First-principles data

LDA predicts that CaGeNiSi2 in I4mm has an electronic density of states near the Fermi level (within about 0.2 eV) of 0.274 states/eV per atom. LDA predicts that Cu3Au-type HfPt3 has an electronic density of states near the Fermi level (within about 0.2 eV) of 0.074 states/eV per atom. LDA predicts that GaAl4N2As3 in R3m has an electronic density of states near the Fermi level (within about 0.2 eV) of 0.064 states/eV per atom. WC predicts that YZn4Ag in F-43m has an electronic density of states near the Fermi level (within about 0.2 eV) of 0.526 states/eV per atom.